Calculated properties

[LAK with a full core hole on r²SCAN geometries] amorphous InGaZnO4 (cooled at 3 K/ps), O atom (of a hydroxyl; neighbours Ga at 1.85 Å (which has 4 O), Ga at 2.14 Å (5 O); H at 0.992 Å; 0.99 Å from the defect) at interstitial H (charge +1; as a hydroxyl; nearest metals Ga at 2.3 Å, Ga at 2.6 Å, In at 2.8 Å, In at 3.1 Å and In at 3.1 Å), 1 eV broadening, energy scale calibrated to ZnO's measured peak (remark: such values missed their lab check; a learned potential made the glass): E_onset (O K-edge, σ = 0.25 Mb) = 533.24 eV, O K-edge absorption centroid position in the 528–548 eV window = 539.58 eV, position of the 1st of 2 absorption peaks at the O K edge = 537.7 eV, O K-edge absorption peak energy (2nd of 2 peaks) = 539.7 eV